1. trigonal Na2SeO [P31m]: DFT (PBEsol) hole effective mass m_h* harmonically averaged over directions 2.131 mₑ
2. orthorhombic ordered Hf0.25Zr0.75S2 [Amm2]: DFT (PBEsol) hole effective mass m_h* harmonically averaged over directions 0.362 mₑ